DFT results

Crystal, Space group, System, Theory, Remark, Result
β-gallia, C2/m, "Hᵢ-Oᵢ complex, in its lowest form at each charge", DD-r²SCAN, not checked against measurements, "E(+/-) - E_VBM 3.25 eV; shift per unit pressure of the (+1/-1) defect level measured from the valence band edge, ET − EV 16 meV/GPa; pressure coefficient of the (+1/-1) transition level relative to the conduction band, as depth below the CBM 29 meV/GPa"
the reaction CF3C(O)2CHC(CF3)O* → CHC(CF3)O* + CF3C(O)O* on Ir(111), -, -, r²SCAN+rVV10//rev-vdW-DF2, not checked against measurements, ΔE of reaction with adsorbates at infinite separation -0.89 eV
isolated Mo adatom on Co(0001) covered with 0.25 ML of S, -, -, r²SCAN+rVV10, not checked against measurements; the added element's arrangement is assumed, "Ed (hopping, easiest direction) 0.935 eV"
H interstitial in amorphous In-Ga-Zn-O (In:Ga:Zn = 1:4:1), -, 174-atom sample no. 4, DFT (r2SCAN), "a learned potential made the glass; the activation energy is too high, to judge by measurements", "minimax barrier for long-range diffusion starting at the lowest-energy site, charge state +1 1.58 eV"
wurtzite-type GaN with lutetium substituted on 8.33% of the cation sites, -, "(0001) film at -1% biaxial strain, one quasi-random Ga44Lu4N48 cell", DFT (LDA), not checked against measurements, static relative permittivity εr normal to c at constant strain 9.78; static dielectric tensor component ε33 at fixed strain 11.05
wurtzite Al0.67Sc0.33N with Ca on 2.08% of the cation sites and Hf on 2.08% of the cation sites, -, "stress-free, one quasi-random Al30Sc16HfCaN48 cell, lowest unconstrained path found for polarization reversal in 48 formula units", r²SCAN+rVV10, -, saddle-point volume per cation site 22.26 Å3; c/a ratio at the saddle point 1.253; calculated bandgap energy (at the transition state) 1.92 eV
"InGaZnO₄ (amorphous, low density, 4.75 g/cm³)", -, "O atom (bonded to 1 In, 1 Ga and 2 Zn at 1.89 to 2.26 Å), defect-free, quenched sample 2", DFT (r2SCAN), such values missed their lab check; a learned potential made the glass, C_Q (e²qQ/h) of ¹⁷O -3.14 MHz; EFG tensor asymmetry 0.04
Si, Fd-3m, "interstitial Mg at the 90° Shockley partial, Burgers vector 1/6⟨112⟩, line along ⟨110⟩, glide plane (111), core structure: glide set, with the double-period reconstruction, one defect per 15.4 Å of line", DFT (r2SCAN), this method missed its lab check, "defect–dislocation binding energy at midgap EF, q = +1 at the core and q = +2 in the bulk, positive for attraction 0.84 eV; dislocation binding energy of the defect with charge +2, positive if attractive 0.73 eV; dislocation binding energy of the defect with charge +1, positive if attractive 1.03 eV"
wurtzite Al₀.₆₇Sc₀.₃₃N in which Zn replaces 8.33% of the cations and O replaces 8.33% of the anions, -, "stress-free, one quasi-random Al28Sc16Zn4N44O4 cell", DFT-PBEsol, the same calculation in r2SCAN+rVV10 missed its lab check, "ε∞ (E ⊥ c) 5.42; electronic contribution-only relative permittivity ε∞,33, 3 ∥ c 5.77"
Al substituting for Ni at the Σ5 (310)[001] symmetric tilt grain boundary in CsCl-type NiAl, -, "substituting on the most compressed Ni site, one antisite atom per 0.78 nm²", DFT (r2SCAN), not checked against measurements, segregation energy from substitutional solution in the NiAl bulk (negative when the solute is bound) 0.00 eV
amorphous SiO₂ with 4.1 OH/nm², -, "reaction O-H* + GeH4 → O-GeH3* + H2, 1.45 nm² cell", HSE06-D3(BJ)//r²SCAN+rVV10, not checked against measurements; one patch of a glass that a learned potential made; the slab has a lower form, energy of the adsorbed products relative to the separated reactants -0.25 eV; overall energy change of reaction from isolated reactants to isolated products -0.18 eV; desorption energy E_des of the gas-phase product 0.07 eV
clean molybdenum (110) surface, -, "WF6 adsorbed, 1.12 nm² cell", r²SCAN+rVV10, the adsorbed molecule has a nearly broken bond, "closest W···Mo contact, W of the molecule to Mo of the surface 2.88 Å; closest F···Mo contact, F of the molecule to Mo of the surface 2.18 Å; percentage elongation of the most stretched W-F bond of the adsorbate 23 %; net Bader charge on the adsorbed molecule -1.96 e"
a-InZnO (In:Zn = 1:3), -, "O atom (bonded to 4 Zn; 2.66 Å from the defect) at interstitial H (charge -1; as H on metal; nearest metals Zn at 1.7 Å, Zn at 1.7 Å, In at 2.6 Å, Zn at 2.8 Å and Zn at 3.0 Å)", DFT (r2SCAN), "not checked against measurements; a learned potential made the glass; usually not the lowest form at this charge; includes a lasting rearrangement of the glass; without the cell's charged background, about 0.2 eV higher per unit of positive charge; with the core hole its sign may differ", "ΔEB(O 1s, initial state) with respect to the pristine-film O average -0.38 eV; initial-state O 1s core-level shift (CLS) from the same atom's binding energy in the pristine structure -0.02 eV"
near-interface N dangling-bond defect (N bonded to two Si) with additional F in Si₃N₄/Si(001), -, 0.6 Å into the amorphous Si3N4 from interface 2, DFT (r2SCAN), "one site in one model; the site was built around H, so may be tight; a lower structure may be missing; not checked against measurements", "binding energy relative to an isolated F atom with the Fermi level at the Si valence band maximum (positive = bound) 0.72 eV; BE relative to gas-phase atomic F (EF = (EC + EV)/2 of Si, positive = favorable binding) 0.34 eV; binding energy relative to an isolated F atom with the Fermi level at the Si conduction band minimum (positive = bound) -0.04 eV"
GaAs (gallium(III) arsenide), F-43m, "ordered substitutional alloy with Si occupying 1/8 of the As sites, neutral Ga8As7Si cell of symmetry F-43m, in tension along [111], other stresses relaxed", DFT (r2SCAN), -, strain energy at 15% tensile strain 160.0 meV per atom; strain energy at 16.6% tensile strain 189.1 meV per atom; strain energy at 17.5% tensile strain 206.1 meV per atom; strain energy at 18.8% tensile strain 228.9 meV per atom; strain energy at 20% tensile strain 250.7 meV per atom
"copper (111) surface, bare before adsorption, with 4.6 × 10¹⁴ Cl atoms/cm² adsorbed", -, "removal of one surface atom as Cu(g), 0.66 nm² cell", r²SCAN+rVV10, not checked against measurements; an upper bound, "energy required for removal at the least strongly held site found, any ligands being taken from the surface 4.63 eV"